Calculated properties

formula	space group	functional	result
Th5LaK2O11N	Cm, monoclinic	HSE06 hybrid DFT	volume per atom 18.1 Å³/atom
CuBS2	Pna2_1, orthorhombic	r²SCAN+rVV10	shear modulus 71 GPa; elastic modulus (E) 179 GPa
GaBe2AgTe4	I-4, tetragonal	HSE06+D3	calculated Eg (direct) 1.76 eV; calculated SOC-corrected band gap 1.34 eV; density 5.90 g/cc; formation energy ΔEcp relative to the most competing phases 30 meV atom⁻¹
W2ZrN4	Pnnm, orthorhombic	r²SCAN+rVV10	net magnetic moment μ 0.00 μ_B/atom
Hf2ZnO5	Cmcm, orthorhombic	r2SCAN meta-GGA	shear modulus 59 GPa; elastic modulus (E) 157 GPa
MgBe2P2O8	P-3, trigonal	PBE0	calculated band gap Eg 8.97 eV
T2-Al2MgC2	P-3m1, trigonal	r²SCAN+rVV10	formation energy -0.20 eV/atom
Sb4Te	R-3m	r²SCAN+D4	volume per atom 31.8 Å³/atom
RuV2	I4/mmm, tetragonal	r2SCAN meta-GGA	shear modulus 113 GPa; elastic modulus (E) 296 GPa
Ti2Se3S3	Pm, monoclinic	r2SCAN meta-GGA	density 4.28 g/cc; formation energy ΔEcp relative to the most competing phases 49 meV atom⁻¹; cohesive energy 4.26 eV/atom
wurtzite BeSe	-	HSE06 with spin-orbit coupling where it matters, at 300 K	hole density-of-states effective mass (HSE06) 0.57 m_e
TaNbRu6	Fm-3m	revTPSS	formation energy -0.15 eV/atom